DFT results

At the hybrid DFT (HSE06) level, ZnSe (P-3m1) (wavelength: 589) shows a n(589 nm, HSE06) of 2.15 and a birefringence Δn (λ = 589 nm, HSE06 bands) of 0.106.